First-principles data

We ran HSE06 on r2SCAN geometries on an extra ruthenium atom in porous organosilicate glass (SiCOH) with a 2:3 methyl-to-Si ratio (charge state 0, averaged over cells) (remark: not checked against measurements; the glass is a bond-switching model; an electronic state is unsure; a saddle is unconfirmed; a lower path may be missing) and found that its barrier for 10 Å migration out of its deepest site is 2.14 eV. We ran HSE06 on r2SCAN geometries on an extra Rh atom in amorphous Al2SiO5 (charge 0, mean over cells) (remark: not checked against measurements; a learned potential made the glass) and found that its barrier for 10 Å migration out of its deepest site is 1.94 eV. When an extra Ru atom in amorphous TeO2 (charge 0, mean over cells) is calculated with DFT (r2SCAN) (remark: not checked against measurements; a learned potential made the glass; a lower path may be missing), the barrier for 10 Å migration out of its deepest site is 2.91 eV. We ran r2SCAN+rVV10 on r2SCAN geometries on an Y atom inserted into amorphous SiOCN containing 11% H (charge state +1, averaged over cells) (remark: not checked against measurements; the glass is a bond-switching model; an electronic state is unsure; a lower path may be missing) and found that its barrier for 10 Å migration out of its deepest site is 3.35 eV. We ran DD-PBE0 on r2SCAN geometries on an interstitial Ni atom in phosphosilicate glass with P/Si ratio 1/8 (charge state 0, averaged over cells) (remark: not checked against measurements; the glass is a bond-switching model; an electronic state is unsure) and found that its barrier for 10 Å migration out of its deepest site is 2.24 eV. We ran r2SCAN+rVV10 on r2SCAN geometries on an excess Mo atom in non-crystalline MgSiO3 (charge state +1, averaged over cells) (remark: not checked against measurements; a learned potential made the glass; an electronic state is unsure) and found that its barrier for 10 Å migration out of its deepest site is 2.81 eV. When an interstitial Ni atom in a-SiOₓ (x = 1.5) (charge state 0, averaged over cells) is calculated with HSE06 on r2SCAN geometries (remark: not checked against measurements; the glass is a bond-switching model; an electronic state is unsure), the barrier for 10 Å migration out of its deepest site is 1.66 eV. When an extra La atom in amorphous ZrSiO4 (charge +3, mean over cells) is calculated with PBEsol on r2SCAN geometries (remark: not checked against measurements; a learned potential made the glass), the barrier for 10 Å migration out of its deepest site is 2.89 eV. We ran r2SCAN+rVV10 on r2SCAN geometries on an extra Ca atom in amorphous Zr2Al2O7 (charge +2, mean over cells) (remark: not checked against measurements; a learned potential made the glass; a lower path may be missing) and found that its barrier for 10 Å migration out of its deepest site is 4.29 eV. We ran DD-PBE0 on r2SCAN geometries on an excess La atom in non-crystalline Y2Si2O7 (charge state +3, averaged over cells) (remark: not checked against measurements; a learned potential made the glass; a lower path may be missing) and found that its barrier for 10 Å migration out of its deepest site is 4.00 eV. When an extra Ni atom in organosilicate glass (SiCOH) with CH2 as a quarter of its bridges (charge state +1, averaged over cells) is calculated with DFT (r2SCAN) (remark: not checked against measurements; the glass is a bond-switching model), the barrier for 10 Å migration out of its deepest site is 0.93 eV. We ran HSE06 on r2SCAN geometries on a single Pt atom inserted into an amorphous SiN:H network with 20 at.% H (charge state 0, averaged over cells) (remark: not checked against measurements; the glass is a bond-switching model) and found that its barrier for 10 Å migration out of its deepest site is 3.32 eV. When an excess Ru atom in non-crystalline La2Hf2O7 (charge state +1, averaged over cells) is calculated with PBEsol on r2SCAN geometries (remark: not checked against measurements; a learned potential made the glass; a lower path may be missing), the barrier for 10 Å migration out of its deepest site is 2.01 eV. We ran r2SCAN+rVV10 on r2SCAN geometries on an excess La atom in non-crystalline Ta3N5 (charge state +3, averaged over cells) (remark: not checked against measurements; a learned potential made the glass; a lower path may be missing) and found that its barrier for 10 Å migration out of its deepest site is 6.52 eV. We ran DD-PBE0 on r2SCAN geometries on an excess Zn atom in non-crystalline SnO2 (charge state +2, averaged over cells) (remark: not checked against measurements; a learned potential made the glass; may be too low, as a lower state was found) and found that its barrier for 10 Å migration out of its deepest site is 2.47 eV. When an extra Mo atom in amorphous SrTiO3 (charge +4, mean over cells) is calculated with DD-PBE0 on r2SCAN geometries (remark: not checked against measurements; a learned potential made the glass; a saddle is unconfirmed; a lower path may be missing), the barrier for 10 Å migration out of its deepest site is 5.51 eV. When an extra Ge atom in hydrogenated amorphous carbon (a-C:H) with 36% H (charge 0, mean over cells) is calculated with HSE06 on r2SCAN geometries (remark: not checked against measurements; the glass is a bond-switching model; an electronic state is unsure; charge or spin leaves the guest in some cells; a lower path may be missing; the glass settles at the lowest site, which raises the barrier), the barrier for 10 Å migration out of its deepest site is 2.79 eV. When an extra Ru atom in amorphous Ge2As3Se5 (charge 0, mean over cells) is calculated with PBEsol on r2SCAN geometries (remark: not checked against measurements; a learned potential made the glass; the guest binds to a flaw of the glass in some cells; the glass settles at the lowest site, which raises the barrier; a lower path may be missing), the barrier for 10 Å migration out of its deepest site is 2.27 eV. When a single Co interstitial in a-C:H with 36% H content (charge state 0, averaged over cells) is calculated with DFT (r2SCAN) (remark: not checked against measurements; the glass is a bond-switching model; charge or spin leaves the guest in some cells; the glass settles at the lowest site, which raises the barrier; a lower path may be missing), the barrier for 10 Å migration out of its deepest site is 2.60 eV. When an excess Ir atom in non-crystalline HfAl2O5 (charge state +1, averaged over cells) is calculated with DFT (r2SCAN) (remark: not checked against measurements; a learned potential made the glass; may be too low, as a lower state was found; a lower path may be missing; an electronic state is unsure), the barrier for 10 Å migration out of its deepest site is 4.10 eV. When an excess Ag atom in non-crystalline AlN (charge state +1, averaged over cells) is calculated with HSE06 on r2SCAN geometries (remark: not checked against measurements; a learned potential made the glass; a lower path may be missing), the barrier for 10 Å migration out of its deepest site is 2.82 eV. When an extra Ir atom in amorphous ZnSnO3 (charge +3, mean over cells) is calculated with DD-PBE0 on r2SCAN geometries (remark: not checked against measurements; a learned potential made the glass; a saddle is unconfirmed), the barrier for 10 Å migration out of its deepest site is 4.18 eV. When an extra Al atom in low-density amorphous SiO2 (charge state 0, averaged over cells) is calculated with HSE06 on r2SCAN geometries (remark: not checked against measurements; the glass is a bond-switching model; a saddle is unconfirmed), the barrier for 10 Å migration out of its deepest site is 1.99 eV. When an excess Ir atom in non-crystalline TiSi2O6 (charge state 0, averaged over cells) is calculated with PBEsol on r2SCAN geometries (remark: not checked against measurements; a learned potential made the glass), the barrier for 10 Å migration out of its deepest site is 2.02 eV. We ran DFT (r2SCAN) on an excess Ni atom in non-crystalline InGaZnO4 (charge state +3, averaged over cells) (remark: not checked against measurements; a learned potential made the glass; an electronic state is unsure; charge or spin leaves the guest in some cells) and found that its barrier for 10 Å migration out of its deepest site is 2.90 eV. We ran DFT (r2SCAN) on an excess In atom in non-crystalline CaMgSi2O6 (charge state +1, averaged over cells) (remark: not checked against measurements; a learned potential made the glass; a lower path may be missing) and found that its barrier for 10 Å migration out of its deepest site is 2.35 eV. We ran PBEsol on r2SCAN geometries on a single Fe atom inserted into an organosilicate glass network (SiCOH) with a 2:3 ratio of methyl groups to Si atoms (charge state +1, averaged over cells) (remark: not checked against measurements; the glass is a bond-switching model; an electronic state is unsure) and found that its barrier for 10 Å migration out of its deepest site is 0.65 eV.